Calculated properties

Compound, Symmetry, Method, Bulk modulus [GPa]
orthorhombic PbSr2, Pnma, DFT (r2SCAN), 25
hexagonal IrFe, P6_3/mmc, DFT (r2SCAN), 253